Zn(C2H5)F(ads) → Zn(C2H5)(ads) + F(ads) on the Mo(110) surface / optB88-vdW//rev-vdW-DF2 (remark: this method puts whole depositions too far uphill) / reaction energy (each species adsorbed separately) -0.48 eV
amorphous SiO2 layer on beta-Ga2O3(010), model's 15 O atoms bonded to two Ga and one Si in the amorphous SiO2 in a stack / PBEsol on HSE06 geometries (remark: atoms' shifts narrowly missed their lab check; one small model of the interface; includes this model's interface dipole) / mean initial-state O 1s binding-energy shift (relative to the mean line inside the β-Ga2O3) 0.48 eV / lowest initial-state O 1s binding-energy shift (relative to the mean line inside the β-Ga2O3) -0.33 eV / highest initial-state O 1s binding-energy shift (relative to the mean line inside the β-Ga2O3) 1.11 eV